First-principles data

Formula; Space group; Case; Theory; Remark; Result
tantalum hemicarbide; P-3m1; substitutional copper impurity at the carbon site; RPBE on r2SCAN geometries; not checked against measurements; solution energy (against bulk Cu and diamond) 5.84 eV
SiH4 adsorbed on fluorinated monoclinic HfO2(-111), with 18.3 F per nm²; -; coverage 0.76 per nm², intact; r2SCAN+rVV10; the surface is metastable, as it has a lower form; "deformation energy of the surface 0.10 eV; deformation energy of the adsorbate 0.02 eV; interaction energy of the deformed adsorbate and surface -0.43 eV; nonlocal dispersion term of the adsorption energy -0.20 eV; zero-point energy change on adsorption 0.06 eV; highest harmonic wavenumber of the adsorbate 2276 cm-1"
third intermediate in the aqueous cleavage of the Si-O bond of Si(OH)2-O in the ring Si(OH)2O(Si(OH)2O)3 (a cluster model of SiO2) by HF with H3O⁺; -; "3 further explicit waters, etchant at 1 mol/L, its parts already together, associative path; at this point: adduct"; B3LYP-D4/C-PCM; -; "Si-O distance (bond to the leaving group) 1.967 Å; Si-F distance (new bond) 1.699 Å; angle between the new bond and the bond to the leaving group 177 degrees"
5-layer stack of BN in Ab Ca Ac Cb Bc stacking; -; stacking order: bottom → top, anions: uppercase; rev-vdW-DF2; not checked against measurements; "lattice constant (fixed at the lone layer's) 2.509 Å; interlayer binding energy (per interface) 21.24 meV/Å²; electrostatic potential step (vacuum above minus below) 4.8 mV; out-of-plane 2D polarization (positive upward) 0.043 pC/m"